1L MoSe2 in contact with VTe2; r²SCAN+rVV10; ideal work of separation (unrelaxed): 0.286 J/m^2; interface distance d: 3.67 Å; WF of the contact: 4.84 eV; ΔE_vac on adding the sheet: 0.0199 eV
tetragonal Ir3Si(110)/cubic AlAs(110); r²SCAN+rVV10; minimum atom–atom distance between film and substrate: 2.33 Å; interfacial dipole energy: 0.358 eV
Bi(0001)/HfO2(110) (polar orthorhombic hafnia structure) interface; r²SCAN+rVV10 (remark: this method failed a lab check: a work of adhesion's change between two substrates); work of separation W_sep: 0.560 J/m^2; Wad (capped at 2γ_metal): 0.557 J/m^2; θc: 37.6 deg
rhombohedral Bi2Se3(0001)/tetragonal Sr4As2O(001) interface; r²SCAN+rVV10 with HSE06 band edges; VBO (film relative to the substrate): -0.944 eV; CBO (film relative to the substrate): -2.47 eV